Simulation summary

Calculations on orthorhombic CaZnAl(100) (#44) (film thickness 4.5 Å) with GGA-PBEsol yield a work function of 3.47 eV. With r²SCAN+rVV10, we obtain for tetragonal TiCuGeSi(100) (#129) (film thickness 5.4 Å) a work function of 4.53 eV. With HSE06 hybrid DFT, we obtain for orthorhombic Pd<sub>6</sub>CuZn<sub>2</sub>(100) (#69) (film thickness 6.0 Å) a work function of 4.87 eV. With MS1, we obtain for a (100)-oriented film of CsVS<sub>3</sub> (thickness ≈ 10 Å, indices referred to the ordered cell) (remark: doubtful) a work function of 4.11 eV. Calculations on tetragonal SrMgZnGe<sub>2</sub>(100) (#119) (film thickness 10.9 Å) with r²SCAN+SOC yield a work function of 3.55 eV. Calculations on half-Heusler ScNiSb(110) (#216) (film thickness 6.4 Å) with DFT-LDA yield a work function of 3.91 eV. With r2SCAN meta-GGA, we obtain for phi-AgIn<sub>2</sub>(100) (film thickness 10.2 Å) a work function of 3.95 eV. With r2SCAN meta-GGA, we obtain for orthorhombic Hf<sub>3</sub>MnN(110) (#63) (film thickness 9.3 Å) (remark: doubtful) a work function of 3.39 eV. With GGA-PBEsol, we obtain for the (10-10) surface of Ca3Pt2In3 (P-62m) (19.1 Å film) a work function of 2.88 eV. Calculations on orthorhombic TiRh<sub>5</sub>(100) (#65) (film thickness 7.6 Å) with r2SCAN meta-GGA yield a work function of 4.70 eV. Calculations on tetragonal Mg<sub>2</sub>PtSn(110) (#123) (film thickness 6.6 Å) with GGA-PBEsol yield a work function of 4.11 eV. With HSE06 hybrid DFT, we obtain for tetragonal CaScAu<sub>4</sub>(110) (#123) (film thickness 10.1 Å) a work function of 3.62 eV.